1. gas-phase dissociative electron attachment e⁻ + WOCl4(NCMe) → WOCl4⁻ + MeCN, NCMe: acetonitrile: B2GP-PLYP-D3(BJ)//ωB97X-D3(BJ) (remark: not checked against measurements) thermochemical threshold energy at 0 K -2.73 eV
2. amorphous InGaZnO₄ with a surface OH density of 6.9 nm⁻², C atom (in C2H5Zn; bonded to 3 H and C) of the adsorbed product of the step O-H* + ZnEt2 → O-ZnEt* + C2H6, at a coverage of 0.86/nm²: HSE06 ΔSCF on r²SCAN+rVV10 geometries (remark: not checked against measurements; one small patch, and a learned potential made the glass; the surface is metastable, as it has a lower form; the product may have lower forms) core-level C 1s binding-energy shift (relative to C bonded to 3 H and C in gaseous ZnEt2) -0.93 eV
3. OH-terminated amorphous HfO₂ (6.7 OH nm⁻²), reaction [C6H6N]* + HfCl4 → Cl* + [C6H6N]HfCl3 at a full inhibitor layer of aniline (bound by aniline + OH* → C6H6N* + H2O; 4.2 per nm²), less one molecule per cell,, surface cell area 1.19 nm², p = 10 Pa: transition-state theory on r²SCAN+rVV10 (remark: not checked against measurements; from a constrained structure, not a true saddle; one patch of a glass that a learned potential made; the products lie above the transition state; with estimated vibrations) log10 of the net rate per site in s⁻¹, ignoring competing reactions (150 °C) -0.9, log10 of the net rate per site in s⁻¹, ignoring competing reactions (250 °C) -1.1, log10 of the net rate per site in s⁻¹, ignoring competing reactions (350 °C) -1.1
4. amorphous Ga-Zn oxide (Ga:Zn = 2:1), Zn atom (bonded to 4 O; 3.23 Å from the defect) at an O vacancy holding one H (charge -1; as H on metal; the missing O was bonded to 2 Ga and 1 Zn; nearest metals Ga at 1.4 Å, Zn at 1.5 Å, Ga at 2.1 Å, Zn at 3.1 Å and Ga at 3.3 Å): r2SCAN (remark: not checked against measurements; a learned potential made the glass; metals trap two of the electrons, and in HSE06 such forms are almost never as stable as charge +1; without the cell's charged background, about 0.2 eV higher per unit of positive charge; with the core hole its sign may differ) initial-state Zn 1s binding-energy shift (relative to its element's mean in the defect-free film) -0.07 eV, initial-state Zn 1s binding-energy shift (relative to the same atom without the defect) 0.00 eV
5. gas-phase reaction Nb(NEtMe)5 + H2O → Nb(NEtMe)4(OH) + HNEtMe: ωB97M-V//PBE0-D3(BJ) (remark: not checked against measurements) reaction enthalpy at 298 K -48.2 kJ/mol, Gibbs energy of reaction at 298 K and 1 bar -67 kJ/mol, Gibbs energy of reaction at 500 K and 1 bar -79 kJ/mol, Gibbs energy of reaction at 700 K and 1 bar -90 kJ/mol
6. polar orthorhombic (Pca21) HfO2 with N on 6.25% of the anion sites and compensating vacancies on 3.12% of the O sites, stress-free, Hf32O58N4 cell, single domain, axis 1 the long one and 3 along the polarization as counted from fluorite: PBEsol (remark: not checked against measurements) piezoelectric constant d33 -0.3 pm/V, piezoelectric constant d31 -0.3 pm/V, piezoelectric constant d32 -1.9 pm/V, piezoelectric constant d15 -0.8 pm/V, piezoelectric constant d24 12.7 pm/V, piezoelectric constant d33,f of a clamped film (along c) -1.01 pm/V
7. SiBr₄ on Si(100)(2×1) with a single OH and a single H on each dimer, the OH groups aligned on one side of the row, 0.85 intact molecules per nm²: r²SCAN+rVV10 deformation energy of the surface 0.04 eV, deformation energy of the adsorbate 0.01 eV, interaction energy of the deformed adsorbate and surface -0.51 eV, nonlocal dispersion term of the adsorption energy -0.31 eV, zero-point energy change on adsorption 0.01 eV, highest harmonic wavenumber of the adsorbate 487 cm-1
8. beta-Ga₂O₃ [C2/m], Hf-H pair (Hf_Ga–Hᵢ), charge 0, at a 6-fold site of Ga, Cs symmetry, local vibrational mode: the highest of 3: RPBE at r²SCAN's lattice harmonic wavenumber (80-site cell, one k-point) 1533 cm-1
9. Al₃Sc [Pm3̄m], suspended (111)-oriented film, 0.71 nm in thickness,, 3 atomic planes, ordered array of 3.5 F adatoms per nm² on the upper surface: RPBE on rescaled r²SCAN geometries density of states at the Fermi level (per atom of the conductor) 0.435 states/(eV atom)
10. the reaction Hf(NH3)I3* → Hf(NH2)(HI)I2* on Hf/N-terminated HfN(100): harmonic transition-state theory on RPBE//rev-vdW-DF2 (remark: the program warned about an electronic state) log10 of the forward rate constant in s⁻¹ (200 °C) -1.4, log10 of the forward rate constant in s⁻¹ (300 °C) 1.2, log10 of the forward rate constant in s⁻¹ (400 °C) 2.9, log10 of the backward rate constant in s⁻¹ (300 °C) 7.9
11. non-crystalline Si₃N₄ with 4.3 surface NH₂ and 4.3 surface NH per square nanometer, reaction Ru(dmbd)(CO)3 → RuC9H10O3(NH2)* (in which the surface's Si-N bond parts, with what it took from the surface in brackets; Ru(dmbd)(CO)3 = tricarbonyl(2,3-dimethylbutadiene)ruthenium) at a full inhibitor layer of acetic acid (bound by AcOH + NH2* → C2H3O2* + NH3; 4.3 per nm²), surface cell area 1.16 nm², p = 10 Pa: transition-state theory on HSE06-D3(BJ)//r²SCAN+rVV10 (remark: not checked against measurements; its edge-sharing tetrahedra may be unusually reactive; one patch of a glass that a learned potential made; the slab has a lower form; with estimated vibrations) Arrhenius activation energy of the reaction from the adsorbed state (250 °C) 1.65 eV, log10 of the rate constant of the reaction from the adsorbed state in s⁻¹ (250 °C) -4.8, log10 of the reverse rate constant in s⁻¹ (250 °C) -2.4, log10 of the reaction probability per collision (250 °C) -17.6
12. SiCl2SiCl3 adsorbed on Si-terminated ZrSi2(021) (axes c < a < b): rev-vdW-DF2 shortest bond from adsorbate Cl to surface Zr 2.92 Å, shortest bond from adsorbate Si to surface Si 2.32 Å, longest Cl-Si bond length within the adsorbate 2.15 Å, Si-Si bond length within the adsorbate 2.38 Å
13. Si₄O₅N₂/Si(001) interface, Si dangling bond (backed by three Si, a centre of the Pb family) with added H near the interface, distance from interface 1 into the Si: 0.9 Å: r2SCAN (remark: one site in one model; a lower structure may be missing; the same calculation in HSE06 missed its lab check) binding energy (positive if bound) relative to interstitial H 5.5 Å into the Si (Fermi level at the VBM of Si) 1.78 eV, binding energy (positive if bound) relative to interstitial H 5.5 Å into the Si (Fermi level at mid-gap of Si) 2.16 eV, binding energy (positive if bound) relative to interstitial H 5.5 Å into the Si (Fermi level at the CBM of Si) 2.23 eV
14. Mo(110) (clean surface), reaction IiPr → C9H15N2* + H* (by C-H scission; IiPr = 1,3-diisopropylimidazol-2-ylidene), 1.12 nm² surface unit cell: RPBE//r²SCAN+rVV10 (remark: r2SCAN+rVV10 missed its lab check on barriers) activation barrier (from the adsorbed state) 0.81 eV, transition-state energy (relative to the separated reactants) -0.29 eV
15. ideal flat Si-terminated LaSi₂(001) surface in the ThSi₂-type phase, free of adsorbates, terminated with the top layer 1.09 Å above the next ((Si)) layer, (1×1) surface cell: LAK + Boltzmann transport (remark: the same calculation in r2SCAN missed its lab check on pure metals) diffuseness 1 - p of electron scattering (share of drift momentum lost, 0 if specular) 0.223, added resistivity times thickness per surface of a thick film (averaged over current directions) 5.59 μΩ cm nm, added resistivity times thickness per surface of a thick film (current along the less resistive of two perpendicular surface axes) 5.58 μΩ cm nm, added resistivity times thickness per surface of a thick film (current along the more resistive of two perpendicular surface axes) 5.60 μΩ cm nm, diffuseness 1 - p of electron scattering (share of drift momentum lost, 0 if specular) (before relaxation) 0.233, added resistivity times thickness per surface of a thick film (if it were fully diffuse) 25.06 μΩ cm nm
16. first transition state in the aqueous cleavage of the Al-O bond of Al(OH)2(H2O)-OSi(OH)3 (a cluster model of a silicate of Al) by H2PO4⁻, 3 further explicit waters, etchant at 1 mol/L, a path on which the metal first binds the new group; at this point: Al-O forms and H transfer: B3LYP-D4/C-PCM Al-O distance (bond to the leaving group) 1.737 Å, magnitude of the imaginary frequency 79 cm-1, Al-O distance (forming bond) 2.739 Å, angle between the forming bond and the bond to the leaving group 81 degrees
17. the reaction HMe-amd* → Me-amd* + H* on Ru/Si-terminated CsCl-type RuSi(110), HMe-amd: N,N'-dimethylacetamidine, Me-amd: N,N'-dimethylacetamidinate: harmonic transition-state theory on optB88-vdW//rev-vdW-DF2 (remark: the same calculation in rev-vdW-DF2 missed its lab check on barriers) log10 of the forward rate constant in s⁻¹ (200 °C) 7.6, log10 of the forward rate constant in s⁻¹ (300 °C) 8.4, log10 of the forward rate constant in s⁻¹ (400 °C) 9.0, log10 of the backward rate constant in s⁻¹ (300 °C, per site at unit coverages) 5.3, log10 of the reaction probability per collision from the gas (300 °C) 0.0
18. Si-terminated hexagonal MoSi₂(101̄1) with adsorbed NH₃: detailed balance with unit sticking on r²SCAN+rVV10//rev-vdW-DF2 (remark: the same calculation in rev-vdW-DF2 missed its lab check on binding energies) log10 of the desorption rate constant in s⁻¹ (200 °C) 5.4, log10 of the desorption rate constant in s⁻¹ (300 °C) 7.2, log10 of the desorption rate constant in s⁻¹ (400 °C) 8.4
19. RP-type layered perovskite Ca₄Ti₃O₁₀, fully relaxed, space group P21/c, axes of the ideal Ruddlesden-Popper cell with a ≤ b: PBEsol on r²SCAN+rVV10 geometries (remark: this method missed its lab check; the Ruddlesden-Popper cell can't hold tilts that may lower it) optical permittivity along a 5.71, optical permittivity along b 5.71, optical permittivity along c 5.51
20. wurtzite GaN containing 25 at.% scandium relative to total cations, (0001) monodomain film, in-plane biaxial strain +1%, a single quasi-random Ga₃₆Sc₁₂N₄₈ configuration: r2SCAN (remark: not checked against measurements) elastic constant C11 288 GPa, elastic constant C12 128 GPa, elastic constant C13 113 GPa, elastic constant C33 248 GPa, elastic constant C44 86 GPa
21. amorphous SiO2 with 4.1 Si-CH3 per nm², surface C atom (bonded to 3 H, and to O of the adsorbate; 0.5 Å above the adsorbate-free surface's top heavy atom) beside reacted O2 (turned into CH3O2 (with CH3 from the slab, on Si)), coverage 0.69 per nm²: HSE06 ΔSCF on r²SCAN+rVV10 geometries (remark: its lab check passed, but had no case like this; one small patch, and a learned potential made the glass; other products may be lower) core-level C 1s binding energy (from the vacuum level of the adsorbate-free surface, calibrated to one measured line) 291.86 eV
22. 3C-GaP, B incorporated on the Ga sublattice (B_Ga), neutral charge state: HSE06 distance from B to P (the 4 nearest P) 2.07 Å, stretching force constant between B and P (the 4 nearest P) 4.7 eV/Å²
23. removal of one hydrogen atom from a free CH₂=CHCN molecule to leave CHCHCN, parent molecule: acrylonitrile: ωB97M-V//ωB97X-D3(BJ) (remark: not checked against measurements) bond dissociation energy at 0 K 4.84 eV
24. H interstitial at the (101) twin boundary of MnP-type NiSi, 0.99 solutes per nm² of boundary: LAK + Landauer transport (remark: the same calculation in r2SCAN missed its lab check on pure metals' clean boundaries; a lower structure may exist; may not be converged) specific resistance added to the clean boundary's -0.19 fΩ m², specific resistance 1.57 fΩ m², mean electron reflection probability 49.2 %, Landauer conductance per area 0.3143 ×10¹⁵ S/m²
25. clean GaN(101̄0), Cl atom (in Cl3Hf; bonded to Hf) of the adsorbed product of the step HfCl4 → HfCl3* + Cl*, at a coverage of 1.01/nm²: r²SCAN ΔSCF on r²SCAN+rVV10 geometries (remark: not checked against measurements; the product may have lower forms) core-level Cl 2p3/2 binding-energy shift (relative to Cl bonded to Hf in gaseous HfCl4) -1.84 eV, initial-state part of the Cl 2p3/2 shift (relative to Cl bonded to Hf in gaseous HfCl4) -0.38 eV, final-state (screening) part of the Cl 2p3/2 shift (relative to Cl bonded to Hf in gaseous HfCl4) -1.46 eV
26. an O vacancy near the interface of amorphous SiO2 on amorphous InGaZnO4 (model 2), 0.4 Å into the amorphous SiO2 from interface 1, at a site bonded to 2 In + 1 Si: HSE06 (remark: one site in one model; includes a wider rearrangement of the stack; this method missed its lab check) effective correlation energy U (charge +1) -0.33 eV
27. Ti substituting for Al at the (211) twin boundary in θ-CuAl2, 1.36 solutes per nm² of boundary: PBEsol + Landauer transport (remark: the same calculation in r2SCAN missed its lab check on pure metals' clean boundaries; may include another fault beside the boundary; may not be converged) specific resistance added to the clean boundary's 0.125 fΩ m², specific resistance 0.991 fΩ m², mean electron reflection probability 49.5 %, Landauer conductance per area 0.4990 ×10¹⁵ S/m²
28. 4H-SiC, Pt at an interstitial site (Ptᵢ), spin state with total moment 0 μB for defect charge +2 and 1 μB for defect charge +1: r2SCAN (remark: such energies were too low in their lab check) vertical emission energy if radiative (electron capture at charge +2) 1.84 eV, vertical photoionization energy (hole release from charge +2) 0.76 eV
29. face-centered cubic Ir, diffusion of the Au_Ir-V_Ir complex, path: the lowest for long-range travel: PBEsol (remark: this method missed its lab check) migration volume (positive if pressure raises the barrier) 3.3 Å³, slope of the migration barrier with tensile biaxial strain in the (111) plane (minimum over orientations) -159 meV/%, slope of the migration barrier with tensile biaxial strain in the (111) plane (maximum over orientations) -81 meV/%, slope of the migration barrier with tensile strain under uniaxial stress along [100] (minimum over orientations) -193 meV/%, slope of the migration barrier with tensile strain under uniaxial stress along [100] (maximum over orientations) 56 meV/%
30. PdCd [P4/mmm], J ∥ [010] on (100), single crystal, Fuchs-Sondheimer-type diffuse surfaces with p = 0: r²SCAN + a Boltzmann size-effect model (remark: not checked against measurements; its bulk resistivity comes from a calculation that missed its lab check) thin-film resistivity at 295 K (5 nm thick) 25.6 μΩ cm, thin-film resistivity at 295 K (10 nm thick) 15.4 μΩ cm, thin-film resistivity at 295 K (20 nm thick) 9.86 μΩ cm
31. ZrO₂ (polar orthorhombic, No. 29) doped with La and Nb on 6.25% and 6.25% of the cation sites respectively, (001) layer biaxially strained by +2%, one Zr₂₈La₂Nb₂O₆₄ quasirandom cell, no configurational averaging: LDA (remark: not checked against measurements) calculated band gap (counting any defect levels) 3.14 eV
32. aqueous conversion of [Pb(NO3)(H2O)4]⁺ (roughly square pyramidal, singlet, ligand bound by 1 O) to [Pb(NO3)(H2O)2]⁺ (pyramidal, with the ion at the apex, singlet, ligand bound by 2 O), balanced by liquid water; ligand, in any protonation state: nitrate: LC-ωPBE-D3(BJ)/SMD//B3LYP-D4 with no outer waters (remark: not checked against measurements) standard Gibbs energy change at 25 °C -19.6 kJ/mol